| crystal | space group | case | method | remark | result | observed |
|---|---|---|---|---|---|---|
| Ba2InO6V | P4/mmm | - | r2SCAN+rVV10 | - | DOS within ~0.2 eV of E_F 0.076 states/eV per atom | - |
| Cd6S3Se2Te | P31m | - | PBE | - | CBM effective mass 0.08 m_e | - |
| Cd4MgTe5 | Imm2 | - | MACE-MPA-0 (machine-learned potential) | without LO-TO splitting | top zone-centre optical mode 225 1/cm | - |
| fcc Al | - | - | LDA | - | transverse elastic wave velocity in the polycrystal 3.491 km s⁻¹; θ_D from the mean sound velocity 463.6 K | transverse speed of sound = 3040 m/s (298 K, rolled), Debye temperature = 428 K (low-temperature value) |
| SSe7Sn4 | C2 | lattice fixed to that of Ge4SSe7 | r2SCAN | - | CBM effective mass 0.21 m_e | - |
| B2 ZnTi | Pm-3m | - | r2SCAN | - | computed band gap 0.00 eV | - |
| P2S6Sn | - | 2D sheet, in-plane strain: +2%, biaxial | PBE | - | electron affinity 5.12 eV | - |
| Co4Ge7Hf4 | I4/mmm | biaxial ε_∥ = +1%, (001) plane | PET-OMat-S (machine-learned potential) | - | energy relative to the unstrained structure 3.237 meV atom⁻¹; avg. in-plane stress (+ = tension) 3.406 GPa | - |
| Cu2Ni6PdSn3 | P-3m1 | external pressure of 1.5 GPa | PBEsol | - | average volume per atom 13.0 Å^3/atom | - |
| CsCl-type CdTm | Pm-3m | - | r2SCAN | - | total magnetic moment per atom 0.78 μ_B/atom | - |
| Ca2O6SnTi | R3m | - | r2SCAN | doubtful: it includes the strain energy of another functional's geometry | E_form -2.89 eV atom⁻¹ | - |
| Y2Sc5GaN8 | P4/mmm | -2% biaxial strain in the (001) plane | SevenNet-l3i5 (machine-learned potential) | - | energy relative to the unstrained structure 12.02 meV atom⁻¹; avg. in-plane stress (+ = tension) -8.305 GPa | - |
| AuCu2In3 | P-3m1 | - | PET-OMat-S (machine-learned potential) | without LO-TO splitting | top zone-centre optical mode 226 1/cm | - |
| ReTaW2 | F-43m | - | PBEsol | - | mean Fermi speed 4.945 10⁵ m/s; unscreened plasma energy averaged over polarisation directions 5.276 eV; product of resistivity and electron mean free path, averaged over directions 10.42 10⁻¹⁶ Ω m² | - |
| Ge3Sn2Te5 | C2/m | [100]–[010] shear strain: +3.6% | MACE-MPA-0 (machine-learned potential) | - | energy relative to the unstrained structure 6.006 meV atom⁻¹; shear component of the stress tensor 1.825 GPa | - |
| Hg3S2Se | C2 | - | PBE+D3(BJ) | - | transverse elastic wave velocity in the polycrystal 1.299 km s⁻¹; θ_D from the mean sound velocity 147.9 K | - |
| Cu2FeSSe2 | P3m1 | - | PET-OMat-S (machine-learned potential) | without LO-TO splitting | top zone-centre optical mode 297 1/cm | - |
| MoSe4W | P-6m2 | - | GFN1-xTB (tight binding) | - | min. optical phonon freq. at Γ (imag. as negative) 20.23 1/cm | - |
| Co9Ta2Ti | P4/mmm | - | EAM (force field) | - | modulus of rigidity (Hill average) 72.33 GPa; VRH Young's modulus 193.2 GPa; second-order elastic constant C11 253.0 GPa; second-order elastic constant C12 174.2 GPa; second-order elastic constant C13 166.5 GPa; second-order elastic constant C33 247.3 GPa | - |
| Ba2O6TiZr | P4/mmm | uniaxial [110] strain of +2%, laterally clamped | PBE | - | mean distance to the closest neighbouring atom 2.212 Å; shortest Ba–neighbor distance in the first coordination shell 2.877 Å; maximum first-shell Ba–neighbour separation r_max 3.003 Å | - |
| CoNi2Si6 | Immm | - | GFN1-xTB (tight binding) | - | average volume per atom 14.4 Å^3/atom | - |
| rock-salt PSn | - | -1.5% [001] uniaxial strain | MACE-MPA-0 (machine-learned potential) | without LO-TO splitting | top zone-centre optical mode 159 1/cm | - |
| Al3AsGa3P5 | P3m1 | - | MACE-MPA-0 (machine-learned potential) | without LO-TO splitting | top zone-centre optical mode 422 1/cm | - |
| BiS3Sb | - | 2D sheet | PBEsol | - | E_vac − E_VBM 6.25 eV | - |